Within PET-MAD-S 1.6 (machine-learned potential), the (001) surface of Ta5NbW6 (Immm) (13.6 Å film) is found to have an E_surf of 3.03 J/m². The (100) facet of tetragonal Ge2Mn2Y (I4/mmm, tetragonal) (slab thickness = 7.8 Å) was studied in HSE06 (remark: doubtful: it includes the strain energy of another functional's geometry), where its E_surf equals 1.53 J/m².